Computed values

InGaZnO4 in the amorphous phase, Ga atom (bonded to 4 O; 2.99 Å from the defect) at interstitial H (charge +1; as a hydroxyl; nearest metals Ga at 2.4 Å, Zn at 2.5 Å, Zn at 2.7 Å, Zn at 2.8 Å and Ga at 2.9 Å) by r2SCAN (remark: such values missed their lab check; a learned potential made the glass; includes a lasting rearrangement of the glass) → ⁷¹Ga quadrupolar coupling constant C_Q 22.2 MHz, quadrupole asymmetry parameter η 0.48